transition-state theory on optB88-vdW//r²SCAN+rVV10 predicts that the reaction C5H13O2Si* + H* → C3H8 + C2H6O2Si* at a full inhibitor layer of trimethoxy(propyl)silane (bound by Si(nPr)(OMe)3 + H* → SiC5H13O2* + CH4O; 1.6 per nm²) on amorphous Ta₂O₅ with 4.7 OH per 100 Å² of surface (1.27 nm² supercell) (remark: r2SCAN+rVV10 missed its lab check on layers' densities and losses; one patch of a glass that a learned potential made; the slab has a lower form; with estimated vibrations) has a log10 k_fwd (k_fwd in s⁻¹) at 250 °C of -3.4.
transition-state theory on rev-vdW-DF2//r²SCAN+rVV10 gives the reaction C2H5O* → C2H5* + O* at a full inhibitor layer of ethanol (bound by EtOH → C2H5O* + ½ H2; 5.7 per nm²) on bare Ru(0001) slab (1.57 nm² supercell) (remark: r2SCAN+rVV10 missed its lab check on layers' densities and losses; the reference surface relaxed to a lower form; with estimated vibrations) a log10 k_fwd (k_fwd in s⁻¹) at 250 °C of 0.3.
transition-state theory on rev-vdW-DF2//r²SCAN+rVV10 predicts that the reaction C2H3O2* → C2H3O* + O* at a full inhibitor layer of acetic acid (bound by AcOH → C2H3O2* + ½ H2; 6.7 per nm²) on bare Cu(111) slab (1.48 nm² supercell) (remark: r2SCAN+rVV10 missed its lab check on layers' densities and losses) has a log10 k_fwd (k_fwd in s⁻¹) at 250 °C of -8.8.
transition-state theory on optB88-vdW//r²SCAN+rVV10 predicts that the reaction C4H9S* → C4H8 + S* + H* at a full inhibitor layer of butanethiol (bound by BuSH + OH* → C4H9S* + H2O; 5.2 per nm²) on amorphous InGaZnO₄ with 6.9 OH per 100 Å² of surface (1.16 nm² supercell) (remark: r2SCAN+rVV10 missed its lab check on layers' densities and losses; one patch of a glass that a learned potential made; other bonds change too; the slab has a lower form; with estimated vibrations) has a log10 k_fwd (k_fwd in s⁻¹) at 250 °C of -3.9.
transition-state theory on ωB97M-V//r²SCAN+rVV10 gives the reaction C4H9S* → C4H8 + S* + H* at a full inhibitor layer of butanethiol (bound by BuSH + OH* → C4H9S* + H2O; 3.3 per nm²) on amorphous HfO2 with 6.7 OH per nm² (1.19 nm² cell) (remark: r2SCAN+rVV10 missed its lab check on layers' densities and losses; one patch of a glass that a learned potential made; with estimated vibrations) a log10 k_fwd (k_fwd in s⁻¹) at 250 °C of -9.7.